Computed values

Calculations on ordered CaSe₀.₅S₀.₅ (P-4m2, tetragonal) with r2SCAN+rVV10 yield a total magnetic moment per atom of 0.0 Bohr magnetons per atom. Calculations on Na₂HgSiTe₄ (C2, monoclinic) with r2SCAN+rVV10 yield a total magnetic moment per atom of 0.0 Bohr magnetons per atom. With r2SCAN+rVV10, we obtain for Na₂AgAlP₂ (Cmce, orthorhombic) a G-modulus of 29 GPa and a modulus of elasticity of 72 GPa. With r2SCAN, we obtain for Hg2SnSiP4 (I-4) a calculated direct gap Eg^dir of 0.78 eV. With r2SCANh, with r2SCAN's spin-orbit correction, we obtain for In₇SbSi₈O₂₈ (C2, monoclinic) (wavelength: 345, thickness: 1000, diameter: 30, bias: 2, gap: own, bands: semilocal) a calculated photodiode band gap of 3.34 eV. With G0W0 with spin-orbit coupling, we obtain for LiAg₇Al₈S₁₆ (I-4, tetragonal) a calculated electronic band gap of 3.6 eV. With r2SCAN, we obtain for SrGa2Br6 (P42/m) a self-trapping energy EST of a hole of 0.81 eV and a hole polaron level above the VBM of 1.92 eV. With r2SCAN, we obtain for Ga7AlAs8 (F-43m) a clamped-ion permittivity ε∞ computed with the r2SCAN functional of 10.97.